rhombohedral Al4PdSi (space group R-3m) | DFT-r2SCAN | Wulff shape elongation: 1.09 | flatness of the equilibrium crystal shape: 1 | relative area of the most exposed facet family in the Wulff construction: 22 % | average surface energy γ_avg of the Wulff particle: 1.12 J m⁻² | formation energy at a particle size of 5 nm: -0.156 eV per atom | particle sphericity from the Wulff construction: 0.96
trigonal PbLi2SiO4 (space group P3121) | DFT-r2SCAN | bulk elastic modulus: 85 GPa
HfSn11O24 (space group Pmmm) | DFT-r2SCAN | rigidity modulus: 99 GPa | Young's modulus (Y): 256 GPa
As2Se6S (space group C2/m), (310) surface | r²SCAN+D4 | surface energy σ: 0.28 J m⁻²
3R-CuLaO2 | derived from HSE06, and from the study of self-trapping (r²SCAN, with the carrier's self-interaction removed), with any spin-orbit correction | calculated band gap (including any spin-orbit correction) minus the self-trapped hole level depth: 2.83 eV
tetragonal NiLa16Si11 (space group P-4) | DFT-r2SCAN | magnetic moment per atom: 0.00 μ_B/atom
D022 niobium trialuminide | DFT-r2SCAN | magnetic moment per atom: 0.00 μ_B/atom
monoclinic PtCuS2 (space group C2/m), neutral copper vacancy, Cu-rich | DFT-r2SCAN | formation enthalpy: 0.05 eV
ScAl7N8 (space group Cm) | DFT-HSE06 | magnetic moment per atom: 0.00 μ_B/atom
tetragonal CrK2CsO4 (space group I-42m) | r²SCAN+U | rigidity modulus: 10 GPa | Young's modulus (Y): 28 GPa
tetragonal Al2Pt2Y (space group P4/nmm), (001) surface plane, sites: 2 | the study of adsorption in the RPA (on RPBE's orbitals and structures) | ΔE_RPA(top − best non-top site) for CO: 0.26 eV
tetragonal perovskite BTO, ion: Cu, by: interstitial, directions: 1 | a learned potential (on structures that it relaxed and DFT didn't) | copper interstitial migration energy along the most favorable pathway (machine-learning potential): 0.927 eV
Cd2Sn2Sb3N (space group C2) | r²SCAN+rVV10 | rigidity modulus: 20 GPa | Young's modulus (Y): 54 GPa
rhombohedral Cu3IrMg2 (space group R-3m), (10-11) surface plane | DFT-r2SCAN | work function: 3.57 eV
ScHf5Si4 (space group P4/m) | DFT-r2SCAN | E_form: -0.81 eV per atom
T2-V5SiB2 | DFT-r2SCAN | mass per unit volume: 5.71 g/cm^3 | formation energy with respect to competing phases: -41 meV atom⁻¹ | cohesive energy of the solid: 5.81 eV per atom | D(EF): 0.42 per eV per atom
Co2Al5 (space group P63/mmc), (0001) surface, no spin | DFT-r2SCAN | surface energy σ: 1.59 J m⁻²
rhombohedral Sc5SbSe4 (space group R-3m) | DFT-r2SCAN | average volume per atom: 21.3 Å³/atom
Ba2P2S6 (space group P21/c) | DD-r²SCANH with spin-orbit coupling | DD-r2SCANH minimum direct gap minus fundamental gap: 0.00 eV
tetragonal Ni7Mg24LiO32 (space group P4/mmm) | DFT-r2SCAN | magnetic moment per atom: 0.02 μ_B/atom
pyrochlore samarium dititanate | HSE06 with spin-orbit coupling where it matters, at 300 K (remark: without spin-orbit coupling) | electron density-of-states effective mass (HSE06): 1.57 m0
Ga3BN4 (space group Cm) | DFT-r2SCAN | average volume per atom: 9.9 Å³/atom
Heusler Co2MnSb (space group Fm-3m), pair: Co Mn | PET-OMATPES scaled to r²SCAN, in a cluster expansion on structures that the potential relaxed and DFT didn't | proportion of anti-site defects at 1000 K (MLIP-based CE, DFT-scaled): 0.0 % | ordering energy ΔE_ord (CE of a machine-learned interatomic potential, with scaling to DFT): 255 meV atom⁻¹
rhombohedral V2NbC2 (space group R-3m), (01-15) surface plane | DFT-r2SCAN | surface energy σ: 2.03 J m⁻²
K3BiO4 (space group P-1), (101) surface | DFT-r2SCAN | surface energy σ: 0.42 J m⁻²
Sr4Zr3TiO12 (space group P-1), (001) surface, against: InP | r²SCAN+rVV10 (remark: from the mean of two faces 1.9 eV apart; about 1.5 eV more on a face of like energy) | depth of the valence band maximum below the vacuum level in semilocal DFT: 5.16 eV | electron affinity χ from a semilocal functional: 2.02 eV
Mg7ZnNi16O32 (space group I-42m) | r²SCAN+U | maximum magnetic moment on an individual atom: 0.98 μ_B | magnetic polarization J: 0.33 T | E(lowest non-FM order) − E(FM): 5 meV per magnetic atom
TaWMo (space group Fmm2) | DFT-r2SCAN | E_form: -0.08 eV per atom
SrNb2O6 (space group Pbcn) | DFT-r2SCAN | rigidity modulus: 55 GPa | Young's modulus (Y): 140 GPa
triclinic Pt3Ni2 (space group P-1), no spin | DFT-r2SCAN | E_form: -0.02 eV per atom
cubic AuGe32Si31 (space group P-43m) | DFT-r2SCAN | calculated band gap: 0.00 eV
trigonal InCu2Se2S (space group P-3m1), (0001) surface plane | DFT-r2SCAN | surface energy σ: 0.15 J m⁻²